Simulation summary

tetragonal Au3Ag [No. 139]; vdW-DF3-opt2; DOS within ~0.2 eV of EF: 0.277 states/eV per atom; average band velocity magnitude at EF: 12.14 10⁵ m/s
tetragonal Hf5Cd [No. 123], ε_[100] = +2%, uniaxial; DFT-HSE06; DOS within ~0.2 eV of EF: 0.859 states/eV per atom; strain-induced change in total energy: 4.110 meV/atom; σ (uniaxial, tension positive): 2.527 GPa
hexagonal silver copper sulfide [No. 194]; DFT-PBEsol; DOS within ~0.2 eV of EF: 0.043 states/eV per atom
orthorhombic ordered ZnSe0.5Te0.5 [No. 59]; DFT-PBEsol; DOS within ~0.2 eV of EF: 0.304 states/eV per atom; Hill shear modulus: 33.53 GPa; Hill-averaged Young's modulus: 86.96 GPa; Poisson's ratio from the Hill-averaged bulk and shear moduli: 0.297; speed of sound (longitudinal, polycrystalline): 4.119 km s⁻¹; transverse elastic wave velocity in the polycrystal: 2.215 km s⁻¹
rhombohedral Yb2BiTe [No. 166]; WC; DOS within ~0.2 eV of EF: 3.108 states/eV per atom; average band velocity magnitude at EF: 0.848 10⁵ m/s
tetragonal ScIrPdIn [No. 119]; r²SCAN+rVV10; DOS within ~0.2 eV of EF: 0.391 states/eV per atom; average band velocity magnitude at EF: 6.027 10⁵ m/s
rhombohedral Sc2Al3Ge [No. 166]; OFR2; DOS within ~0.2 eV of EF: 0.351 states/eV per atom
tetragonal NbW3 [No. 123]; DFT-HSE06; DOS within ~0.2 eV of EF: 0.279 states/eV per atom; average band velocity magnitude at EF: 8.995 10⁵ m/s; Hill shear modulus: 131.4 GPa; Hill-averaged Young's modulus: 343.0 GPa; elastic constant C11: 459.9 GPa; elastic constant C12: 239.5 GPa
tetragonal LaInC [No. 129]; DFT-r2SCAN (remark: doubtful); DOS within ~0.2 eV of EF: 0.535 states/eV per atom
cubic Pt3Rh [No. 221]; DFT (LDA); DOS within ~0.2 eV of EF: 1.744 states/eV per atom; average band velocity magnitude at EF: 3.305 10⁵ m/s
orthorhombic Ga2AlP2Bi [No. 44]; DFT-PBEsol; DOS within ~0.2 eV of EF: 0.021 states/eV per atom
ZrNb2C2 [Immm]; HSEsol+SOC; DOS within ~0.2 eV of EF: 0.239 states/eV per atom
tetragonal TiAu4 [No. 87], (110) in-plane biaxial strain of +2.4%; r²SCAN+D3(BJ)-ATM (remark: doubtful: the average over energy may be far from the value at the Fermi level itself, and can even change the other way); DOS within ~0.2 eV of EF: 0.641 states/eV per atom
orthorhombic Ti2RuSi2 [No. 71], (001) in-plane biaxial strain of -0.8%; DFT-PBEsol; DOS within ~0.2 eV of EF: 0.628 states/eV per atom; strain-induced change in total energy: 2.661 meV/atom; half-trace of the in-plane stress tensor (compression negative): -3.826 GPa
hexagonal TaNiSi [No. 187]; DFT-HSE06; DOS within ~0.2 eV of EF: 0.281 states/eV per atom; average band velocity magnitude at EF: 4.435 10⁵ m/s
Ta2WRu2 [I4mm], on the lattice of Ta2WMo2; mBEEF; DOS within ~0.2 eV of EF: 1.294 states/eV per atom